First-principles data

Within r²SCAN + transition-state theory with a kT/h prefactor, a near-interface Si dangling bond with three C neighbours at nitrided SiO<sub>2</sub> on the (0001) and (000-1) faces of 4H-SiC (0.7 Å into the 4H-SiC from interface 1, the Si face, (0001), of 4H-SiC against nitrided SiO2, total charge +1, reaction: Si-H → bare Si + H on a nearby anion) (remark: one path at one site in one model; the same calculation in HSE06 missed its lab check) is found to have a log10 of the zero-point-corrected reverse rate per second (at 125 °C) of 4.9 and a log10 of the zero-point-corrected reverse rate per second (at 400 °C) of 8.4.